| Compound | Symmetry | System | Method | Remark | Result |
|---|---|---|---|---|---|
| SrWON2 | P1 | Ce incorporated on the Sr sublattice (Ce_{Sr}), site 1a at 0.74 0.77 0.75, in equilibrium with the phases into which the crystal would decompose | r2SCAN with HSE06 band edges | further charges may be stable | defect formation enthalpy with the Fermi energy at midgap -0.76 eV |
| Co2SeS | P2 | - | r2SCAN+rVV10 | - | net magnetic moment μ 0.0 μB per atom |
| Ba3AlO4F | Pnma | (011) face, top layer F, then Ba | r2SCAN | - | surface formation energy 0.6 J/m2 |
| Sc2Ti2O7 | C2/m | (010) face, top layer Sc, then 2 O, from the bulk band edges | HSE06 | - | ionization potential (IP) 7.8 eV |
| YAlS3 | Pnma | (100) surface, ending in 2 S over Y | r2SCAN | - | surface formation energy 0.7 J/m2 |
| L12 MnNi3 | - | dilute Cu solute | r2SCAN | it replaces Ni; with a chemical potential of -0.11 eV for the replaced atom | solution enthalpy referenced to the pure solute element 0.14 eV |
| CsCeF5 | P2_1/c | (001) face, top layer CsF, then Cs, from the bulk band edges | r2SCAN | - | electron affinity 5.7 eV |
| Sr4Cu2O7 | P21/c | F on O's site, site 4e at 0.31 0.73 0.19 | r2SCAN with HSE06 band edges | further charges may be stable | emission linewidth at 300 K for hole capture by the 0 charge state 0.35 eV |